{"formula": "bixbyite In₂O₃", "sg": "Ia3̄, #206", "case": "substitutional molybdenum on the indium site, charge +2, spin 1/2, on the In site with 6 O at a mean 2.19 Å, about C2 symmetry, nucleus: In with 6 O at 2.10 to 2.30 Å, 3.87 Å from the atom with the most spin, mean of 2 alike", "xc": "PBEsol on HSE06 geometries", "¹¹⁵In nuclear quadrupole coupling constant [MHz]": -156, "∫(ρ↑ − ρ↓) dV over the atom's Voronoi cell [electrons]": 0.003}